First-principles data

In3BN2P2 (P3m1), biaxially strained by -2.4% in the (0001) plane | TPSS | mean density of states in a window of roughly ±0.2 eV centred on EF: 0.118 states/eV per atom
niobium digermanide (I4/mmm), biaxially strained by -1.5% in the (001) plane | MACE-MPA-0 (machine-learned potential) | E(ε) − E(0): 6.840 meV/atom | average in-plane stress (σxx + σyy)/2 (tensile > 0): -4.514 GPa
GaPtTi4 (I422), biaxially strained by +0.8% in the (110) plane | r2SCAN meta-GGA | length of lattice vector a: 6.244 Å | lattice parameter c: 5.149 Å | mass per unit volume: 7.551 g/cm3 | ⟨dNN⟩: 2.654 Å | shortest Ti nearest-neighbour distance: 2.684 Å | longest Ti bond length in the first coordination shell: 2.710 Å
Zn3Se2Te (I-4m2) | LAK | mean atomic volume: 25.9 Å³ per atom
MnScC2 (P4/nmm) | r2SCAN meta-GGA (remark: doubtful) | mean atomic volume: 10.6 Å³ per atom
HfRh (Pm-3m) | TM | calculated energy band gap: 0.00 eV; vs lab value: HfRh (phase not stated): band gap 0 eV (a metal, no gap)
RuSe4 (C2/m) | DFT-LDA | mean atomic volume: 20.5 Å³ per atom
zinc oxide (P63mc) | GGA-PBEsol | electron effective mass m*: 0.12 m_e; vs lab value: ZnO (wurtzite, P63mc): electron mass 0.24 m_e
CaPb2B2Se6 (C2/m) | HSE06 hybrid DFT | calculated smallest direct gap: 1.870 eV | hole eff. mass (directional harmonic avg.): 0.755 m_e
PbSn3Lu4O14 (R-3m) | r2SCAN meta-GGA | hole eff. mass (directional harmonic avg.): 1.091 m_e
Pd4MgO8 (R-3m), shear strain of +3.6% between the [11-20] and [1-100] directions | MS-PBEl (remark: doubtful: the cells may differ in a second way, such as a distortion that only some of them made, so their differences needn't come from the stated change) | mean density of states in a window of roughly ±0.4 eV centred on EF: 0.431 states/eV per atom
Ni5Ge (Cmme), magnetic ordering: ferromagnetic | r2SCAN meta-GGA | mean density of states in a window of roughly ±0.4 eV centred on EF: 1.031 states/eV per atom | spin polarization P close to the Fermi level: -49.28 % | maximum spin magnetic moment on a single atom: 0.545 μ_B
MgSr2H6 (P-3m1), uniaxially strained by +2% along [11-20], zero transverse strain | TASK | calculated smallest direct gap: 4.949 eV
Zn3BeTeS3 (Imm2), Cm-ordered, unlike-pair fraction 42% | mBEEF | median optical transition energy: 6.456 eV
PuGe3 (Pm-3m) | HSE06 hybrid DFT (remark: not the ground state) | mean atomic volume: 19.4 Å³ per atom
AuIn2SnBi (P3m1), +3% biaxial strain in the (0001) plane | SCAN+rVV10 (remark: doubtful) | E(ε) − E(0): 9.007 meV/atom